Relaxed structures from a DFT study of interstitial O near the interface of Al2O3 on Al0.25Ga0.75N(0001)

They can include metastable forms and reference structures, such as a clean host or a free molecule. Learned potentials proposed many of the starting structures, and made any amorphous part.

A periodic cell (Al71Ga56H4N75O80, charge +1, net moment 1 μB), relaxed in r2SCAN:
286
Lattice="11.4785 0 0 -0.4415 11.47 0 -0.3357 -0.4538 23.5157" pbc="T T T"
N 3.499 0.898 0.025
N 7.85 5.522 0.049
N 8.714 2.401 0.143
N 2.526 3.994 0.128
N 10.947 4.798 0.111
N 0.798 10.094 0.065
N 6.554 0.154 0.237
N 0.354 1.681 0.209
N 4.71 6.306 0.196
N 6.921 8.601 0.182
N 1.734 7.08 0.282
N 10.039 7.852 0.322
N 3.941 9.343 0.265
N 9.112 10.925 0.331
Al 5.233 1.514 0.518
Ga 7.367 3.75 0.643
Ga 2.181 2.176 0.722
Ga 10.465 3.011 0.736
Ga 4.321 4.479 0.731
Ga 1.216 5.252 0.801
Ga 9.574 6.01 0.796
Ga 6.539 6.775 0.768
Al 3.483 7.583 0.843
Ga 0.35 8.349 0.842
Al 5.668 9.847 0.848
Ga 2.556 10.629 0.758
Ga 10.949 11.334 0.807
Al 8.275 0.719 0.884
Ga 8.665 9.096 0.897
N 5.588 1.625 2.385
N 2.079 2.167 2.725
N 10.486 2.979 2.698
N 7.456 3.789 2.657
N 4.293 4.51 2.707
N 6.516 6.798 2.732
N 3.387 7.573 2.737
N 5.666 9.889 2.738
N 2.45 10.597 2.737
N 8.284 0.656 2.776
N 1.238 5.291 2.763
N 9.622 6.016 2.756
N 0.366 8.262 2.789
N 8.721 9.078 2.82
N 10.94 11.356 2.761
N 4.851 0.942 3.339
Ga 8.716 2.469 3.344
Ga 5.71 3.365 3.279
Ga 2.539 3.967 3.34
Ga 4.739 6.308 3.342
Ga 3.866 9.384 3.345
Al 6.559 0.15 3.386
Ga 0.278 1.7 3.352
Ga 10.943 4.745 3.377
Ga 7.856 5.539 3.353
Al 1.677 7.033 3.373
Ga 10.053 7.79 3.384
Ga 6.947 8.574 3.399
Ga 0.73 10.039 3.404
Ga 9.168 10.87 3.404
Al 3.078 0.813 3.465
N 5.631 3.204 5.233
N 6.596 0.139 5.302
N 0.278 1.701 5.323
N 8.77 2.465 5.313
N 2.539 3.942 5.3
N 10.923 4.691 5.344
N 7.803 5.532 5.311
N 4.785 6.302 5.306
N 1.661 7.023 5.276
N 10.021 7.817 5.34
N 3.832 9.405 5.307
O 3.206 0.811 5.353
N 6.982 8.543 5.357
N 0.799 10.094 5.356
N 9.182 10.811 5.361
Ga 5.288 1.421 5.865
Ga 7.42 3.728 5.921
Ga 4.31 4.498 5.895
Ga 9.597 6.01 5.933
Al 6.523 6.792 5.913
Ga 3.424 7.572 5.919
Al 8.726 9.064 5.944
Ga 5.64 9.841 5.941
Ga 11.374 -0.111 5.99
Ga 8.333 0.664 5.967
Ga 1.97 2.258 6.029
Al 10.474 2.956 5.961
Ga 1.211 5.252 5.958
Ga 0.324 8.29 5.956
Al 2.497 10.539 5.99
N 5.136 1.427 7.8
N 4.262 4.48 7.828
N 6.527 6.792 7.799
N 8.746 9.082 7.839
N -0.063 -0.065 7.941
N 8.29 0.695 7.915
N 10.49 2.892 7.869
N 7.427 3.681 7.869
N 1.247 5.212 7.929
N 9.609 5.994 7.872
N 3.426 7.611 7.87
N 0.338 8.298 7.899
N 5.577 9.856 7.88
N 2.553 10.587 7.852
N 2.041 2.218 7.951
Ga 5.617 3.221 8.44
Ga 4.755 6.288 8.423
Ga 6.496 0.176 8.502
Ga 3.388 0.905 8.523
Al 8.742 2.438 8.487
Al 2.569 3.969 8.503
Ga 10.9 4.708 8.523
Ga 7.83 5.51 8.481
Ga 1.674 7.04 8.522
Ga 10.046 7.775 8.526
Ga 6.959 8.599 8.46
Al 3.854 9.357 8.496
Ga 9.187 10.863 8.53
Al 0.306 1.672 8.581
Ga 0.788 10.073 8.571
N 4.762 6.267 10.338
N 8.772 2.457 10.365
N 5.596 3.255 10.37
N 2.65 3.97 10.401
N 7.805 5.523 10.425
N 6.933 8.685 10.387
N 3.848 9.402 10.382
N 6.446 0.198 10.457
N 3.361 0.881 10.481
N 0.295 1.671 10.514
N 10.873 4.685 10.489
N 1.689 7.019 10.489
N 10.055 7.746 10.467
N 0.842 10.033 10.522
N 9.207 10.871 10.468
Ga 7.398 3.704 10.93
Ga 1.231 5.192 10.906
Ga 5.116 1.504 11.046
Al 4.381 4.552 10.997
Ga 6.497 6.852 10.976
Ga 3.49 7.585 10.991
Ga 8.74 9.094 11.023
Al 5.59 9.898 11
Ga 8.266 0.672 11.079
Ga 2.078 2.221 11.086
Al 10.452 2.922 11.069
Al 2.547 10.588 11.127
Ga -0.07 -0.195 11.213
Ga 9.534 5.997 11.191
Ga 0.333 8.243 11.165
H 8.267 0.66 12.612
O 4.751 4.761 12.749
O 1.172 4.989 12.731
O 6.6 7.333 12.737
O 5.338 9.902 12.737
O 7.333 3.357 12.757
O 3.877 7.468 12.787
O 9.069 8.949 12.838
O 4.726 2.026 12.853
O 10.403 2.974 12.886
O 2.592 10.784 12.916
O 1.866 2.423 12.996
O 9.005 6.096 13.017
O -0.248 10.721 13.006
O 0.237 7.868 13.058
Al 5.691 3.385 13.637
Al 8.158 7.634 13.574
Al 0.508 3.571 13.687
Al 5.325 8.285 13.709
Al 8.756 2.848 13.765
Al 3.995 6.021 13.814
Al 0.844 6.371 13.798
Al 4.17 10.733 13.84
Al 3.312 2.173 14
Al 10.574 9.181 13.97
Al 1.142 11.155 14.2
O 8.691 1.273 14.625
O -0.356 5.335 14.599
O 2.413 6.167 14.664
O 5.548 0.403 14.819
O 4.146 3.551 14.844
Al 9.342 5.695 14.808
O 6.968 8.557 14.764
O 5.106 6.767 14.929
O 4.244 9.302 14.871
O 3.098 0.692 15.003
O 9.615 7.594 14.991
O 0.441 0.801 15.069
O 6.691 2.913 15.092
O 9.032 3.946 15.068
O 0.753 9.645 15.126
O 9.475 10.189 15.131
Al 10.169 0.443 15.268
Al 7.048 1.084 15.444
O 0.878 3.353 15.414
O 7.533 5.852 15.523
Al 7.999 9.546 15.857
Al 6.515 7.23 16.021
Al 7.501 4.14 16.19
Al -0.104 4.743 16.341
Al 4.514 0.761 16.359
Al 2.362 6.358 16.431
O 7.264 11.014 16.422
Al 0.556 1.931 16.56
Al 4.353 3.874 16.59
Al 4.034 9.037 16.562
O 2.522 8.106 16.744
O 10.311 1.284 16.788
O 9.755 5.692 16.82
Al 0.996 9.115 16.779
O 0.741 6.155 16.876
Al 9.657 7.476 16.911
O 6.148 1.349 17.043
O 7.993 8.166 16.986
O 3.814 2.277 17.127
O 5.932 4.44 17.229
O 5.316 7.957 17.226
O 3.267 5.118 17.3
O 10.812 8.784 17.301
O 3.952 10.669 17.301
O -0.206 3.415 17.558
O 8.489 3.707 17.673
Al 7.157 0.302 17.944
O 1.517 1.334 18
Al 9.608 2.389 17.957
O 1.571 9.814 18.367
Al 9.085 5.254 18.554
O 8.484 1.115 18.66
Al 3.248 2.239 18.8
O 9.733 7.122 18.865
Al 5.064 7.595 18.945
Al 10.275 9.211 18.973
Al 1.515 -0.08 19.099
Al 5.888 4.571 19.052
O 5.897 10.714 19.096
O 2.098 3.599 19.218
Al 2.923 5.226 19.244
O 8.68 10.024 19.209
Al 4.082 10.578 19.214
O -0.635 10.927 19.177
Al 0.274 3.365 19.341
O 4.638 5.937 19.31
O 3.741 8.742 19.271
O 1.686 6.569 19.363
O 3.394 0.533 19.475
O 10.555 2.065 19.488
O 4.775 3.214 19.518
O 10.642 4.846 19.51
Al 1.946 8.373 19.529
Al 9.845 0.394 19.564
O 7.534 5.146 19.561
Al -0.178 6.581 19.696
Al 7.106 9.609 19.719
O 6.493 8.016 19.808
O 0.119 8.438 19.958
O 1.57 -0.338 21.023
O 6.708 2.003 21.187
O 0.539 3.522 21.227
O 3.039 5.04 21.182
O 3.977 10.542 21.198
O 9.291 0.531 21.293
O 3.396 2.205 21.425
Al 5.228 2.885 21.373
O 5.799 4.713 21.383
O 2.043 8.594 21.354
Al 3.17 0.384 21.521
O 8.924 3.774 21.469
Al 7.593 5.068 21.487
O 10.821 6.296 21.464
O 7.228 9.685 21.493
O 8.021 6.86 21.595
O 4.816 7.576 21.604
O 10.018 9.206 21.623
Al 0.464 9.52 21.623
Al 8.324 2.04 21.749
Al 2.232 3.553 21.749
Al 10.586 4.471 21.699
Al 6.621 8 21.747
Al 4.465 5.828 21.835
Al 3.663 8.935 21.907
Al 9.628 7.469 22.008
Al 8.741 10.4 22.025
H 6.309 -0.405 22.736
H 0.013 1.2 22.703
H 1.365 6.645 22.776
N 5.262 2.798 23.453

A periodic cell (Al71Ga56H4N75O80, charge +1, net moment 1 μB), relaxed in r2SCAN:
286
Lattice="11.4785 0 0 -0.4415 11.47 0 -0.3357 -0.4538 23.5157" pbc="T T T"
N 3.498 0.871 0.001
N 5.576 3.168 0.043
N 0.813 10.054 0.022
N 8.713 2.391 0.135
N 2.531 3.996 0.104
N 10.945 4.796 0.091
N 7.839 5.484 0.064
N 0.353 1.665 0.191
N 4.709 6.282 0.196
N 6.911 8.581 0.174
N 3.946 9.319 0.246
N 6.532 0.155 0.313
N 1.738 7.063 0.268
N 10.036 7.835 0.315
N 9.087 10.902 0.289
Al 5.176 1.449 0.72
Ga 2.208 2.175 0.664
Ga 10.453 3.02 0.696
Ga 7.343 3.712 0.679
Ga 2.564 10.61 0.739
Ga 10.938 11.269 0.698
Ga 4.323 4.459 0.755
Ga 1.217 5.24 0.787
Ga 9.564 5.994 0.795
Ga 6.535 6.753 0.768
Al 3.486 7.564 0.834
Ga 0.354 8.325 0.829
Al 5.662 9.827 0.849
Al 8.28 0.711 0.861
Ga 8.654 9.075 0.877
N 10.929 11.274 2.632
N 5.165 1.385 2.674
N 2.159 2.162 2.667
N 10.514 2.967 2.677
N 7.402 3.714 2.69
N 4.313 4.481 2.721
N 6.518 6.786 2.727
N 3.395 7.554 2.725
N 5.657 9.888 2.741
N 2.544 10.663 2.714
N 8.245 0.679 2.75
N 1.238 5.287 2.751
N 9.608 5.999 2.755
N 0.391 8.277 2.776
N 8.71 9.069 2.797
Ga 0.354 1.623 2.973
Al 6.503 0.178 3.331
Al 3.438 0.923 3.328
Ga 5.638 3.188 3.312
Ga 2.549 3.974 3.335
Ga 4.75 6.279 3.341
Ga 3.867 9.359 3.338
Ga 8.74 2.467 3.35
Ga 10.951 4.747 3.373
Ga 7.827 5.495 3.351
Al 1.686 7.029 3.362
Ga 10.062 7.796 3.363
Ga 6.939 8.566 3.391
Ga 0.808 10.08 3.36
Ga 9.149 10.864 3.355
O 0.146 1.142 4.844
N 6.534 0.183 5.236
N 3.402 0.904 5.258
N 8.797 2.49 5.321
N 5.644 3.216 5.279
N 2.594 4.032 5.294
N 10.912 4.794 5.343
N 7.803 5.549 5.313
N 4.802 6.336 5.301
N 1.682 7.02 5.264
N 10.027 7.861 5.323
N 6.966 8.553 5.346
N 3.838 9.399 5.294
N 0.845 10.051 5.323
N 9.116 10.787 5.323
N 0.442 2.197 5.647
Ga 8.294 0.686 5.932
Ga 5.202 1.426 5.905
Ga 7.398 3.743 5.923
Ga 4.358 4.548 5.896
Ga 9.579 6.08 5.927
Al 6.523 6.81 5.911
Ga 3.436 7.592 5.914
Ga 0.36 8.264 5.935
Al 8.688 9.055 5.928
Ga 5.63 9.872 5.912
Al 2.548 10.63 5.928
Ga 1.235 5.265 5.964
Ga 10.873 11.069 6.003
Ga 2.319 2.29 6.055
Al 10.373 3.166 6.067
N 4.279 4.512 7.838
N 6.538 6.818 7.799
N 8.753 9.111 7.824
N 2.569 10.62 7.828
N -0.057 -0.035 7.885
N 8.292 0.721 7.889
N 5.168 1.453 7.855
N 10.471 2.955 7.93
N 7.439 3.71 7.878
N 1.256 5.236 7.939
N 9.614 6.033 7.871
N 3.436 7.634 7.867
N 0.348 8.323 7.885
N 5.588 9.886 7.861
N 2.104 2.254 7.989
Ga 4.765 6.316 8.427
Ga 6.506 0.198 8.512
Al 0.338 1.716 8.534
Al 8.729 2.458 8.508
Ga 5.629 3.246 8.455
Al 2.592 4.005 8.525
Ga 7.838 5.536 8.483
Ga 1.687 7.067 8.522
Ga 10.056 7.811 8.522
Ga 6.961 8.627 8.451
Al 3.861 9.386 8.476
Ga 9.182 10.896 8.519
Ga 3.421 0.918 8.552
Ga 10.911 4.77 8.558
Ga 0.823 10.097 8.552
N 4.773 6.291 10.342
N 8.772 2.47 10.38
N 5.607 3.28 10.387
N 2.663 4.001 10.42
N 7.817 5.546 10.428
N 6.943 8.709 10.38
N 3.858 9.424 10.37
N 6.464 0.213 10.47
N 3.378 0.895 10.506
N 0.308 1.691 10.484
N 10.882 4.717 10.51
N 1.697 7.045 10.489
N 10.065 7.772 10.463
N 0.853 10.058 10.504
N 9.221 10.894 10.451
Ga 7.406 3.729 10.942
Ga 1.245 5.219 10.921
Al 4.395 4.577 11.007
Ga 6.508 6.876 10.971
Ga 3.501 7.609 10.988
Ga 8.75 9.117 11.016
Al 5.598 9.916 11.001
Ga 8.278 0.685 11.09
Ga 5.133 1.524 11.053
Ga 2.09 2.24 11.078
Al 10.463 2.939 11.058
Al 2.558 10.604 11.128
Ga -0.055 -0.171 11.197
Ga 9.541 6.025 11.197
Ga 0.341 8.268 11.16
H 8.306 0.65 12.621
O 1.181 5.002 12.742
O 6.605 7.353 12.732
O 5.338 9.911 12.737
O 7.342 3.37 12.767
O 4.759 4.778 12.759
O 3.875 7.482 12.787
O 9.073 8.965 12.832
O 4.738 2.038 12.86
O 10.415 2.98 12.88
O 2.591 10.78 12.918
O 1.871 2.43 12.993
O 9.003 6.112 13.018
O -0.241 10.734 12.991
O 0.237 7.88 13.054
Al 5.696 3.399 13.643
Al 8.161 7.653 13.571
Al 0.517 3.575 13.683
Al 5.326 8.295 13.707
Al 8.769 2.856 13.762
Al 3.992 6.036 13.815
Al 0.842 6.384 13.803
Al 4.169 10.737 13.843
Al 3.318 2.179 13.996
Al 10.579 9.196 13.962
Al 1.145 11.163 14.194
O 8.693 1.284 14.626
O -0.361 5.35 14.601
O 2.411 6.181 14.668
O 5.55 0.405 14.82
O 4.143 3.558 14.844
Al 9.337 5.704 14.806
O 6.971 8.566 14.764
O 5.111 6.777 14.922
O 4.244 9.306 14.872
O 3.101 0.695 14.997
O 9.608 7.603 14.992
O 0.442 0.807 15.065
O 6.688 2.917 15.097
O 9.035 3.953 15.067
O 0.749 9.652 15.122
O 9.479 10.197 15.125
Al 10.169 0.45 15.266
Al 7.048 1.091 15.444
O 0.871 3.358 15.412
O 7.53 5.854 15.527
Al 8.005 9.551 15.855
Al 6.515 7.236 16.017
Al 7.5 4.142 16.189
Al -0.113 4.744 16.338
Al 4.515 0.76 16.358
Al 2.354 6.358 16.436
O 7.272 11.02 16.418
Al 0.557 1.932 16.559
Al 4.349 3.872 16.588
Al 4.031 9.032 16.562
O 2.515 8.106 16.743
O 10.313 1.284 16.789
O 9.748 5.694 16.826
Al 0.991 9.12 16.775
O 0.734 6.153 16.881
Al 9.652 7.477 16.912
O 6.148 1.347 17.045
O 7.992 8.174 16.99
O 3.811 2.274 17.124
O 5.929 4.432 17.228
O 5.313 7.947 17.221
O 3.263 5.117 17.299
O 10.809 8.782 17.303
O 3.95 10.666 17.297
O -0.206 3.415 17.557
O 8.486 3.706 17.674
Al 7.158 0.298 17.94
O 1.515 1.33 18.001
Al 9.607 2.388 17.956
O 1.573 9.813 18.361
Al 9.075 5.25 18.562
O 8.481 1.114 18.659
Al 3.26 2.231 18.802
O 9.728 7.119 18.872
Al 5.066 7.572 18.938
Al 5.887 4.542 19.048
Al 10.273 9.206 18.977
Al 1.518 -0.085 19.101
O 5.898 10.699 19.081
O 2.104 3.588 19.221
Al 2.922 5.219 19.24
O 8.678 10.02 19.211
Al 4.085 10.568 19.208
O -0.634 10.921 19.18
Al 0.277 3.355 19.336
O 4.645 5.912 19.31
O 3.748 8.727 19.253
O 1.685 6.559 19.35
O 3.402 0.527 19.474
O 10.555 2.059 19.484
O 4.783 3.186 19.522
O 10.636 4.836 19.515
Al 1.954 8.362 19.509
Al 9.844 0.389 19.557
O 7.522 5.122 19.575
Al -0.176 6.575 19.689
Al 7.099 9.584 19.698
O 6.501 7.987 19.791
O 0.126 8.432 19.948
O 1.583 -0.354 21.015
O 6.695 1.971 21.212
O 0.538 3.51 21.219
O 3.031 5.041 21.17
O 3.988 10.522 21.185
O 9.284 0.52 21.283
O 2.057 8.572 21.329
O 3.401 2.198 21.43
Al 5.215 2.842 21.398
O 5.784 4.663 21.421
Al 3.187 0.367 21.526
O 8.92 3.755 21.464
Al 7.579 5.036 21.504
O 10.825 6.292 21.456
O 7.203 9.665 21.474
O 8.012 6.83 21.603
O 4.819 7.548 21.588
O 10.005 9.186 21.601
Al 0.478 9.494 21.593
Al 8.317 2.026 21.746
Al 2.233 3.552 21.731
Al 10.582 4.465 21.676
Al 6.616 7.978 21.737
Al 4.462 5.804 21.839
Al 3.672 8.913 21.892
Al 9.622 7.451 22
Al 8.717 10.378 21.985
H 0.013 1.211 22.682
H 6.221 -0.316 22.801
H 1.371 6.629 22.762

A periodic cell (Al71Ga56H4N75O80, charge +2), relaxed in r2SCAN:
286
Lattice="11.4785 0 0 -0.4415 11.47 0 -0.3357 -0.4538 23.5157" pbc="T T T"
N 8.716 2.402 0.144
N 2.532 3.99 0.129
N 10.947 4.796 0.104
N 7.849 5.51 0.067
N 0.803 10.095 0.063
N 0.356 1.686 0.213
N 4.712 6.304 0.199
N 6.924 8.598 0.196
N 6.563 0.157 0.261
Al 5.207 1.492 0.278
N 1.737 7.082 0.277
N 10.044 7.847 0.328
N 3.952 9.348 0.262
N 9.117 10.921 0.329
Ga 7.357 3.735 0.628
Ga 2.187 2.173 0.725
Ga 10.471 3.014 0.736
Ga 4.317 4.48 0.724
Ga 2.563 10.635 0.73
Ga 1.215 5.254 0.789
Ga 9.579 6.005 0.792
Ga 6.54 6.767 0.765
Al 3.485 7.587 0.831
Ga 0.356 8.354 0.84
Ga 10.957 11.338 0.797
Al 8.298 0.721 0.874
Ga 8.673 9.092 0.895
Al 5.671 9.839 0.858
N 4.724 1.552 2.091
N 2.072 2.183 2.749
N 10.484 2.977 2.704
N 7.404 3.716 2.666
N 4.29 4.508 2.715
N 6.519 6.772 2.735
N 3.39 7.581 2.731
N 2.54 10.68 2.733
N 8.29 0.665 2.764
N 1.235 5.308 2.755
N 9.622 6.012 2.757
N 0.393 8.303 2.79
N 8.728 9.078 2.821
N 5.683 9.863 2.76
N 10.959 11.367 2.752
N 5.208 1.075 3.169
Ga 2.515 3.981 3.344
Al 3.296 0.93 3.365
Ga 0.302 1.701 3.364
Ga 8.735 2.463 3.367
Ga 5.712 3.511 3.422
Ga 10.949 4.744 3.38
Ga 7.867 5.52 3.352
Ga 4.733 6.33 3.351
Al 1.677 7.047 3.372
Ga 10.077 7.799 3.382
Ga 6.972 8.53 3.412
Ga 3.869 9.378 3.352
Ga 0.798 10.097 3.392
Ga 9.211 10.86 3.4
Al 6.724 0.004 3.482
N 6.575 0.12 5.335
O 3.32 0.857 5.299
N 0.292 1.704 5.33
N 8.776 2.456 5.325
N 5.63 3.199 5.294
N 2.543 3.956 5.301
N 10.927 4.691 5.344
N 7.808 5.52 5.308
N 4.79 6.302 5.31
N 1.668 7.028 5.272
N 10.036 7.823 5.335
N 3.842 9.401 5.307
N 0.827 10.12 5.344
N 6.993 8.534 5.364
N 9.183 10.816 5.356
Ga 5.276 1.409 5.928
Ga 4.29 4.517 5.934
Ga 9.61 6.015 5.936
Al 6.532 6.783 5.925
Ga 3.423 7.574 5.931
Ga 11.387 -0.105 5.993
Ga 8.34 0.66 5.995
Ga 1.991 2.26 6.018
Al 10.489 2.955 5.972
Ga 7.448 3.727 5.961
Ga 1.209 5.262 5.967
Ga 0.342 8.31 5.951
Al 8.739 9.063 5.951
Ga 5.641 9.809 5.976
Al 2.526 10.571 5.968
N 5.151 1.429 7.836
N 4.269 4.485 7.849
N 6.536 6.789 7.804
N 8.755 9.084 7.839
N 2.57 10.602 7.836
N -0.056 -0.064 7.938
N 8.296 0.694 7.926
N 2.055 2.219 7.942
N 10.497 2.893 7.874
N 7.439 3.682 7.889
N 1.253 5.215 7.931
N 9.617 5.998 7.87
N 3.433 7.615 7.873
N 0.35 8.306 7.892
N 5.586 9.851 7.898
Ga 4.763 6.297 8.44
Ga 6.508 0.17 8.53
Ga 3.393 0.909 8.541
Al 8.755 2.436 8.506
Ga 5.627 3.227 8.466
Al 2.571 3.97 8.514
Ga 10.906 4.711 8.531
Ga 7.843 5.515 8.497
Ga 1.68 7.045 8.528
Ga 10.06 7.779 8.529
Ga 6.973 8.595 8.475
Al 3.856 9.362 8.504
Ga 9.201 10.861 8.542
Al 0.317 1.673 8.582
Ga 0.802 10.079 8.568
N 4.769 6.271 10.347
N 8.78 2.455 10.377
N 5.605 3.257 10.385
N 2.655 3.971 10.406
N 7.814 5.525 10.433
N 6.942 8.684 10.396
N 3.852 9.404 10.386
N 6.455 0.197 10.474
N 3.368 0.884 10.491
N 0.304 1.673 10.512
N 10.88 4.687 10.491
N 1.696 7.022 10.489
N 10.065 7.749 10.466
N 0.851 10.036 10.517
N 9.216 10.871 10.473
Ga 7.409 3.706 10.943
Ga 1.237 5.195 10.912
Al 4.387 4.554 11.007
Ga 6.504 6.85 10.989
Ga 3.495 7.588 11.001
Ga 8.75 9.093 11.031
Al 5.597 9.895 11.009
Ga 8.278 0.67 11.096
Ga 5.124 1.505 11.06
Ga 2.084 2.223 11.097
Al 10.462 2.923 11.075
Al 2.553 10.589 11.134
Ga -0.06 -0.194 11.216
Ga 9.544 6.001 11.197
Ga 0.341 8.247 11.168
H 8.285 0.651 12.626
O 1.177 4.991 12.733
O 6.604 7.33 12.746
O 5.342 9.898 12.742
O 7.341 3.355 12.765
O 4.761 4.765 12.753
O 3.879 7.466 12.794
O 9.074 8.947 12.842
O 4.73 2.029 12.859
O 10.412 2.975 12.89
O 2.595 10.783 12.919
O 1.869 2.425 13.001
O 9.011 6.095 13.016
O -0.241 10.721 13.004
O 0.242 7.869 13.056
Al 5.696 3.389 13.642
Al 8.163 7.634 13.582
Al 0.513 3.575 13.692
Al 5.327 8.284 13.716
Al 8.766 2.847 13.769
Al 3.999 6.019 13.822
Al 0.85 6.373 13.8
Al 4.174 10.731 13.843
Al 3.315 2.175 14.005
Al 10.58 9.182 13.972
Al 1.146 11.155 14.203
O 8.693 1.273 14.627
O -0.35 5.338 14.603
O 2.415 6.163 14.668
O 5.553 0.402 14.819
O 4.146 3.559 14.84
Al 9.348 5.693 14.803
O 6.97 8.558 14.768
O 5.108 6.766 14.937
O 4.245 9.301 14.871
O 3.101 0.691 15.004
O 9.618 7.591 14.99
O 0.442 0.799 15.072
O 6.692 2.915 15.097
O 9.04 3.945 15.071
O 0.754 9.64 15.123
O 9.479 10.187 15.133
Al 10.169 0.44 15.271
Al 7.05 1.086 15.445
O 0.879 3.355 15.419
O 7.542 5.856 15.518
Al 8.001 9.548 15.859
Al 6.519 7.229 16.023
Al 7.508 4.144 16.184
Al -0.103 4.743 16.344
Al 4.518 0.758 16.352
Al 2.364 6.353 16.434
O 7.27 11.017 16.425
Al 0.55 1.934 16.554
Al 4.357 3.877 16.584
Al 4.036 9.031 16.559
O 2.526 8.099 16.746
O 10.309 1.288 16.789
O 9.758 5.69 16.827
Al 0.997 9.102 16.771
O 0.746 6.149 16.889
Al 9.657 7.472 16.901
O 6.147 1.349 17.044
O 7.998 8.168 16.991
O 3.816 2.278 17.113
O 5.934 4.455 17.214
O 5.321 7.959 17.23
O 3.271 5.115 17.307
O 10.815 8.77 17.296
O 3.953 10.666 17.298
O -0.209 3.416 17.563
O 8.484 3.709 17.678
Al 7.156 0.302 17.942
O 1.523 1.342 17.995
Al 9.605 2.39 17.959
O 1.573 9.808 18.356
Al 9.086 5.255 18.554
O 8.478 1.116 18.667
Al 3.219 2.233 18.768
O 9.733 7.122 18.874
Al 5.066 7.598 18.945
Al 5.891 4.585 19.024
Al 10.265 9.199 18.961
Al 1.493 -0.092 19.068
O 5.895 10.716 19.096
O -0.652 10.922 19.127
O 2.096 3.599 19.222
Al 2.923 5.226 19.239
O 8.677 10.017 19.24
Al 4.082 10.575 19.197
Al 0.271 3.361 19.341
O 4.641 5.94 19.317
O 3.742 8.741 19.277
O 1.686 6.569 19.371
O 3.387 0.533 19.466
O 10.555 2.059 19.49
O 4.783 3.222 19.495
O 10.636 4.84 19.528
Al 1.945 8.373 19.524
Al 9.841 0.388 19.558
O 7.53 5.151 19.56
Al -0.177 6.581 19.697
Al 7.095 9.613 19.729
O 6.49 8.017 19.82
O 0.117 8.443 19.958
O 1.54 -0.349 20.978
O 6.687 1.98 21.218
O 0.54 3.511 21.231
O 3.041 5.037 21.183
O 3.978 10.548 21.184
O 9.29 0.529 21.294
Al 5.219 2.9 21.311
Al 3.139 0.377 21.438
O 3.408 2.209 21.41
O 5.8 4.709 21.392
O 2.044 8.597 21.354
O 8.914 3.769 21.468
Al 7.591 5.066 21.476
O 10.826 6.296 21.469
O 7.214 9.69 21.51
O 8.018 6.854 21.61
O 4.818 7.576 21.615
O 10.018 9.199 21.634
Al 0.46 9.513 21.609
Al 8.321 2.035 21.741
Al 2.234 3.55 21.741
Al 10.583 4.468 21.68
Al 4.466 5.828 21.83
Al 6.62 7.998 21.75
Al 3.667 8.94 21.894
Al 9.63 7.463 22.011
Al 8.743 10.395 22.017
H 0.022 1.214 22.706
H 6.376 -0.44 22.768
H 1.364 6.65 22.77
N 3.115 0.424 23.424
N 5.256 2.808 23.448
